DFT results

According to DFT (LDA), wurtzite AlN with Mg on 25% of the cation sites and Ta on 12.5% of the cation sites ((0001) film at -1% biaxial strain, one quasi-random Al30Mg12Ta6N48 cell, uniform polarization reversal through the layered hexagonal structure) (remark: not checked against measurements) has a polarization switching barrier of 261.0 meV per formula unit, an energy difference between the reversed and initial states at fixed dopant positions of -0.6 meV per formula unit and a spontaneous polarization Ps (half the switched charge along c) of 128.2 μC/cm². At the DFT-r2SCAN level, Zn-Si co-doped wurtzite AlN with 8.33% Zn and 8.33% Si on the cation sites (0 GPa, one Al40Zn4Si4N48 quasirandom supercell, spatially uniform +P to −P switching through P6_3/mmc) (remark: not checked against measurements) shows a polarization switching barrier of 268.1 meV per formula unit, an energy difference between the reversed and initial states at fixed dopant positions of 0.7 meV per formula unit and a spontaneous polarization Ps (half the switched charge along c) of 136.2 μC/cm². According to DFT-r2SCAN, Ca-Si co-doped wurtzite AlN with 8.33% Ca and 8.33% Si on the cation sites ((0001) film, +2% biaxial strain, Al40Ca4Si4N48 SQS cell, homogeneous polarization switching via the h-BN-like structure) (remark: not checked against measurements) has a polarization switching barrier of 328.4 meV per formula unit, an energy difference between the reversed and initial states at fixed dopant positions of 2.6 meV per formula unit and a spontaneous polarization Ps (half the switched charge along c) of 123.4 μC/cm². At the DFT-PBEsol level, Hf0.5Zr0.5O2:Ti (Pca2₁, Ti on 6.25% of cation sites) ((111) film, -1% biaxial strain, Hf15Zr15Ti2O64 SQS cell, homogeneous polarization switching via Pbcm with O crossing the cation planes) (remark: not checked against measurements) shows a polarization switching barrier of 131.3 meV per formula unit, an energy difference between the reversed and initial states at fixed dopant positions of -1.0 meV per formula unit and a spontaneous polarization Ps (half the switched charge along c) of 66.5 μC/cm². At the DFT-r2SCAN level, ZrO2:Sn (polar orthorhombic, Pca2_1) with Sn on 6.25% of cation sites and 1.56% of O sites vacant, the vacancies uncompensated (fully relaxed, one Zr30Sn2O63 SQS, uniform shift-across (SA) switching path through Pbcm, O passing through the cation planes) (remark: not checked against measurements) shows a polarization switching barrier of 134.6 meV per formula unit, an energy difference between the reversed and initial states at fixed dopant positions of 0.2 meV per formula unit and a spontaneous polarization Ps (half the switched charge along c) of 69.1 μC/cm². At the r²SCAN+rVV10 level, orthorhombic Pca2₁ HfO2 ((001) orientation, -1% biaxial strain, uniform P reversal, SA pathway (O across the cation planes) via Pbcm) (remark: not checked against measurements) shows a polarization switching barrier of 168.9 meV per formula unit and a spontaneous polarization Ps (half the switched charge along c) of 67.3 μC/cm². At the DFT-r2SCAN level, Zn-Zr co-doped wurtzite AlN with 25% Zn and 25% Zr on the cation sites (unstressed, one Al24Zn12Zr12N48 SQS, +P to −P along the lowest unconstrained path located, 48 f.u. switched) (remark: not checked against measurements) shows a polarization switching barrier of 57.4 meV per formula unit. According to r²SCAN+rVV10, wurtzite Zn0.67Mg0.33O with Y on 4.17% of the cation sites and compensating vacancies on 2.08% of the cation sites (stress-free, one quasi-random Zn29Mg16Y2O48 cell, uniform polarization reversal through the layered hexagonal structure) (remark: not checked against measurements) has a polarization switching barrier of 28.8 meV per formula unit and an energy difference between the reversed and initial states at fixed dopant positions of 0.8 meV per formula unit. According to r²SCAN+rVV10, wurtzite GaN alloyed with Y at 16.7% of the cation sites ((0001) film, εxx = εyy = +1%, single SQS cell (Ga40Y8N48), lowest unconstrained switching pathway found, 48 f.u. switched) (remark: not checked against measurements) has a polarization switching barrier of 86.3 meV per formula unit. At the HSE06 on r²SCAN+rVV10 geometries level, polar o-HfO2 with 3.12% of the cations replaced by Mg and 1.56% of the O sites left vacant as compensation ((111) film, εxx = εyy = -2%, single SQS cell (Hf31MgO63), lowest unconstrained switching pathway found, 32 f.u. switched) (remark: not checked against measurements) shows a polarization switching barrier of 28.3 meV per formula unit. According to r²SCAN+rVV10, wurtzite AlN alloyed with Gd at 33.3% of the cation sites (0 GPa, one Al32Gd16N48 quasirandom supercell, spatially uniform +P to −P switching through P6_3/mmc) (remark: not checked against measurements) has a polarization switching barrier of 250.1 meV per formula unit and an energy difference between the reversed and initial states at fixed dopant positions of 2.4 meV per formula unit. At the DFT-r2SCAN level, wurtzite ZnO with Li on 4.17% of the cation sites and In on 4.17% of the cation sites (stress-free, one quasi-random Zn44Li2In2O48 cell, uniform polarization reversal through the layered hexagonal structure) (remark: not checked against measurements) shows a polarization switching barrier of 98.7 meV per formula unit, an energy difference between the reversed and initial states at fixed dopant positions of 0.6 meV per formula unit and a spontaneous polarization Ps (half the switched charge along c) of 83.5 μC/cm². At the DFT-r2SCAN level, wurtzite-phase Al0.83Sc0.17N in which 2.08% vacancies on the cation sublattice are compensated by 2.08% vacancies on the nitrogen sublattice (0 GPa, one Al39Sc8N47 quasirandom supercell, spatially uniform +P to −P switching through P6_3/mmc) (remark: not checked against measurements) shows a polarization switching barrier of 126.5 meV per formula unit and an energy difference between the reversed and initial states at fixed dopant positions of 2.5 meV per formula unit. According to HSE06 on r²SCAN+rVV10 geometries, ZrO2:Ce (Pca2₁, Ce on 6.25% of cation sites) ((111) thin film, in-plane biaxial strain -1%, one Zr30Ce2O64 quasirandom supercell, homogeneous ferroelectric switching with the path passing through the tetragonal polymorph) (remark: not checked against measurements) has a polarization switching barrier of 32.9 meV per formula unit. At the DFT-PBEsol level, polar o-ZrO2 with 12.5% of the cations replaced by Cr and 3.12% of the O sites left vacant as compensation (cell relaxed to zero stress, single Zr28Cr4O62 SQS, all units switched together via the tetragonal structure) (remark: not checked against measurements; the tetragonal structure is distorted) shows a polarization switching barrier of 81.3 meV per formula unit, an energy difference between the reversed and initial states at fixed dopant positions of 38.1 meV per formula unit and a spontaneous polarization Ps (half the switched charge along c) of 39.2 μC/cm². At the HSE06 on r²SCAN+rVV10 geometries level, silicon-doped Pca2_1 HfO2 (6.25% of cation sites) with the dopants filling neighbouring cation planes perpendicular to the polar c axis successively (zero stress, Hf30Si2O64 supercell, homogeneous polarization switching via the tetragonal phase) (remark: not checked against measurements; the tetragonal structure is distorted) shows a polarization switching barrier of 21.6 meV per formula unit. According to HSE06 on r²SCAN+rVV10 geometries, wurtzite GaN alloyed with Sc at 50% of the cation sites ((0001) film, -3% biaxial strain, Ga24Sc24N48 SQS cell, homogeneous polarization switching via the h-BN-like structure) (remark: not checked against measurements) has a polarization switching barrier of 377.7 meV per formula unit. According to DFT-r2SCAN, polar o-HfO2 with 12.5% of the cations replaced by Lu and 3.12% of the O sites left vacant as compensation (cell relaxed to zero stress, single Hf28Lu4O62 SQS, all units switched together via the tetragonal structure) (remark: not checked against measurements; the tetragonal structure is distorted) has a polarization switching barrier of 44.8 meV per formula unit, an energy difference between the reversed and initial states at fixed dopant positions of 29.9 meV per formula unit and a spontaneous polarization Ps (half the switched charge along c) of 42.2 μC/cm². At the r²SCAN+rVV10 level, Hf0.5Zr0.5O2:Ce (Pca2₁, Ce on 6.25% of cation sites) (biaxially strained (+3%) (111) film, single Hf15Zr15Ce2O64 SQS, coherent polarization reversal by exchange of the polar and nonpolar spacer layers) (remark: not checked against measurements) shows a polarization switching barrier of 48.9 meV per formula unit, an energy difference between the reversed and initial states at fixed dopant positions of 0.5 meV per formula unit, a spontaneous polarization Ps (half the switched charge along c) of 42.1 μC/cm² and an out-of-plane spontaneous polarization of 23.7 μC/cm². At the DFT-PBEsol level, wurtzite AlN alloyed with Y at 50% of the cation sites (unstressed, one Al24Y24N48 SQS, +P to −P along the lowest unconstrained path located, 48 f.u. switched) (remark: not checked against measurements) shows a polarization switching barrier of 29.7 meV per formula unit. According to DFT-r2SCAN, ZrO2:Ti (Pca2₁, Ti on 9.38% of cation sites) (fully relaxed, one Zr29Ti3O64 SQS, uniform shift-across (SA) switching path through Pbcm, O passing through the cation planes) (remark: not checked against measurements) has a polarization switching barrier of 130.8 meV per formula unit, an energy difference between the reversed and initial states at fixed dopant positions of 0.3 meV per formula unit and a spontaneous polarization Ps (half the switched charge along c) of 75.6 μC/cm². According to HSE06 on r²SCAN+rVV10 geometries, polar orthorhombic (Pca21) HfO2 with 25% Zr on the cation sites, the dopants filling adjacent cation planes in turn, normal to the b axis (zero stress, Hf24Zr8O64 supercell, homogeneous switching with the polar and spacer layers exchanging roles) (remark: not checked against measurements; may be too low, as this method's own top may lie elsewhere; another path to the same state is lower) has a polarization switching barrier of 49.6 meV per formula unit. At the DFT-PBEsol level, polar o-Hf0.5Zr0.5O2 with 6.25% of the cations replaced by Gd and 1.56% of the O sites left vacant as compensation (biaxially strained (-2%) (111) film, single Hf15Zr15Gd2O63 SQS, coherent polarization reversal by exchange of the polar and nonpolar spacer layers) (remark: not checked against measurements) shows a polarization switching barrier of 42.0 meV per formula unit, an energy difference between the reversed and initial states at fixed dopant positions of 21.0 meV per formula unit and a spontaneous polarization Ps (half the switched charge along c) of 52.9 μC/cm². According to r²SCAN+rVV10, ZrO2:Ge (Pca2₁, Ge on 6.25% of cation sites) (biaxially strained (-1%) (001) film, single Zr30Ge2O64 SQS, coherent polarization reversal by exchange of the polar and nonpolar spacer layers) (remark: not checked against measurements) has a polarization switching barrier of 18.5 meV per formula unit, an energy difference between the reversed and initial states at fixed dopant positions of 0.0 meV per formula unit and a spontaneous polarization Ps (half the switched charge along c) of 47.0 μC/cm². At the HSE06 on r²SCAN+rVV10 geometries level, orthorhombic Pca2₁ Hf0.5Zr0.5O2 ((111) thin film, in-plane biaxial strain +1%, one Hf16Zr16O64 quasirandom supercell, homogeneous ferroelectric switching with the path passing through the tetragonal polymorph) (remark: not checked against measurements) shows a polarization switching barrier of 56.3 meV per formula unit. At the r²SCAN+rVV10 level, wurtzite ZnO alloyed with Be at 33.3% of the cation sites (0 GPa, one Zn32Be16O48 quasirandom supercell, spatially uniform +P to −P switching through P6_3/mmc) (remark: not checked against measurements) shows a polarization switching barrier of 208.6 meV per formula unit, an energy difference between the reversed and initial states at fixed dopant positions of -0.3 meV per formula unit and a spontaneous polarization Ps (half the switched charge along c) of 95.7 μC/cm². At the r²SCAN+rVV10 level, wurtzite Al0.83Sc0.17N alloyed with Ga at 16.7% of the cation sites (unstressed, one Al32Sc8Ga8N48 SQS, +P to −P along the lowest unconstrained path located, 48 f.u. switched) (remark: not checked against measurements) shows a polarization switching barrier of 79.7 meV per formula unit. At the DFT (LDA) level, wurtzite GaN with Ca on 25% of the cation sites and Ta on 12.5% of the cation sites (stress-free, one quasi-random Ga30Ca12Ta6N48 cell, lowest unconstrained path found for polarization reversal in 48 formula units) (remark: not checked against measurements) shows a polarization switching barrier of 54.9 meV per formula unit. At the HSE06 on r²SCAN+rVV10 geometries level, wurtzite-type ZnO with Mg substituting 25% of the cations in c-axis-oriented columns (Zn36Mg12O48 cell relaxed to zero stress, spatially uniform P reversal passing through the layered hexagonal configuration) (remark: not checked against measurements) shows a polarization switching barrier of 88.5 meV per formula unit. At the DFT (LDA) level, wurtzite GaN alloyed with Sc at 25% of the cation sites ((0001) film, +2% biaxial strain, Ga36Sc12N48 SQS cell, homogeneous polarization switching via the h-BN-like structure) (remark: not checked against measurements) shows a polarization switching barrier of 270.0 meV per formula unit and an energy difference between the reversed and initial states at fixed dopant positions of 2.4 meV per formula unit. At the r²SCAN+rVV10 level, polar o-Hf0.5Zr0.5O2 with 6.25% of the cations replaced by Ga and 1.56% of the O sites left vacant as compensation ((111) thin film, in-plane biaxial strain 0%, one Hf15Zr15Ga2O63 quasirandom supercell, homogeneous ferroelectric switching with the path passing through the tetragonal polymorph) (remark: not checked against measurements; the tetragonal structure is distorted) shows a polarization switching barrier of 45.3 meV per formula unit, an energy difference between the reversed and initial states at fixed dopant positions of 35.2 meV per formula unit, a spontaneous polarization Ps (half the switched charge along c) of 44.7 μC/cm² and an out-of-plane spontaneous polarization of 26.0 μC/cm². According to HSE06 on r²SCAN+rVV10 geometries, wurtzite GaN with Sc on 16.7% of the cation sites ((0001) film at +1% biaxial strain, one quasi-random Ga40Sc8N48 cell, uniform polarization reversal through the layered hexagonal structure) (remark: not checked against measurements) has a polarization switching barrier of 402.9 meV per formula unit.